{"compound": "α-NbO2", "system": "point defect Na_i", "method": "DD-RSH-CAM", "distance between Na and its nearest neighbor O in the +1 charge state [Å]": 2.01, "distance between Na and its nearest neighbor O in the 0 charge state [Å]": 2.01}